Simulation summary

Within ωB97M-V//ωB97X-D3(BJ), the gas-phase dissociative ionization e⁻ + SiH2(NEt2) → SiH2 + NEt2⁺ (rearranged) + 2 e⁻ (remark: not checked against measurements) is found to have a thermodynamic threshold (T = 0 K) of 7.90 eV.
The S_Si–C_i pair in diamond cubic elemental silicon (Fd-3m, #227) (charge +1, spin 1/2, about Cs symmetry, nucleus: Si with 1 S at 2.26 Å and 3 Si at 2.32 to 2.38 Å, 3.25 Å from the atom with the most spin, mean of 2 alike) was studied in DD-PBE0 on HSE06 geometries, where its net spin within the atom's Voronoi cell equals 0.028 electrons.